{"compound": "MoCl₄* → MoCl₃* + Cl* on Mo(321) precovered with 5.4 Al/nm²", "system": "surface cell area 1.11 nm²", "method": "r²SCAN+rVV10//rev-vdW-DF2", "remark": "the same calculation in rev-vdW-DF2 missed its lab check on clean surfaces' barriers", "transition-state energy relative to the gas-phase reactant [eV]": -4.42, "coverage-induced shift of the transition-state energy from its clean-surface value, both relative to the gas phase [eV]": 1.73}
{"compound": "the reaction HCHO* → HCO* + H* on Ru(0001) precovered with 5.9 Cl per nm²", "system": "1.02 nm² cell", "method": "optB88-vdW//rev-vdW-DF2", "remark": "the same calculation in rev-vdW-DF2 missed its lab check on clean surfaces' barriers; any barrier to entering the layer is left out", "transition-state energy relative to the gas-phase reactant [eV]": -0.67}
{"compound": "WF₆* dissociation to WF₅* + F* over Si-precovered, Si-terminated tetragonal WSi₂(112) (14.5 adatoms/nm²)", "system": "surface cell area 1.24 nm²", "method": "r²SCAN+rVV10//rev-vdW-DF2", "remark": "the same calculation in rev-vdW-DF2 missed its lab check on clean surfaces' barriers; the search may have missed a lower arrangement of the layer; the saddle is mainly another motion than the bond's breaking; the top lies below the separated reactants or products", "transition-state energy relative to the gas-phase reactant [eV]": -0.54}
{"compound": "elementary step CH₃CH₂I* → C₂H₅* + I* on PF₃-covered Rh(111) with 3.0 preadsorbed PF₃ per nm²", "system": "surface cell area 1.01 nm²", "method": "r²SCAN+rVV10//rev-vdW-DF2", "remark": "the same calculation in rev-vdW-DF2 missed its lab check on clean surfaces' barriers; any barrier to entering the layer is left out; the slab's lower magnetic state isn't used", "transition-state energy relative to the gas-phase reactant [eV]": -1.10}
{"compound": "reaction chd* → cyclo[CH2CHCHCHCHCH]* + H* on Ir(111) precovered with 1.9 hfac per nm²", "system": "1.61 nm² cell, chd: 1,3-cyclohexadiene, hfac: hexafluoroacetylacetonate", "method": "r²SCAN+rVV10//rev-vdW-DF2", "remark": "the same calculation in rev-vdW-DF2 missed its lab check on clean surfaces' barriers; any barrier to entering the layer is left out", "transition-state energy relative to the gas-phase reactant [eV]": -2.58}
{"compound": "the reaction Si2Cl6* → SiCl2SiCl3* + Cl* on Si-terminated CoSi2(111) precovered with 1.3 iPr-amd per nm²", "system": "1.49 nm² cell, iPr-amd: N,N'-diisopropylacetamidinate", "method": "RPBE//rev-vdW-DF2", "transition-state energy relative to the gas-phase reactant [eV]": 2.15}